DFT results

| Formula | Space group | Theory | Result |
|---|---|---|---|
| Au<sub>4</sub>Mn | Immm | r2SCAN | states at Fermi level with spin-orbit coupling 0.28 per eV per atom |
| AuZr<sub>2</sub>P | R-3m | r2SCAN | states at Fermi level with spin-orbit coupling 0.40 per eV per atom |
| Ru<sub>4</sub>BiYb<sub>3</sub>O<sub>14</sub> | R-3m | r2SCAN | states at Fermi level with spin-orbit coupling 0.78 per eV per atom |
| Zn<sub>6</sub>Au<sub>3</sub>Y<sub>2</sub> | P-62m | r2SCAN | states at Fermi level with spin-orbit coupling 0.50 per eV per atom |
| Cu<sub>2</sub>IrBa | R3m | r2SCAN | states at Fermi level with spin-orbit coupling 0.45 per eV per atom |
| Bi<sub>2</sub>TiHf<sub>3</sub>P<sub>2</sub> | P3m1 | r2SCAN | states at Fermi level with spin-orbit coupling 0.25 per eV per atom |
| CuHf<sub>4</sub>P | P4/mcc | r2SCAN | states at Fermi level with spin-orbit coupling 0.80 per eV per atom; cohesive energy with spin-orbit coupling 5.80 eV/atom |
| HfCr<sub>3</sub>Cu<sub>2</sub>Se<sub>8</sub> | R-3m | r2SCAN | states at Fermi level with spin-orbit coupling 0.30 per eV per atom |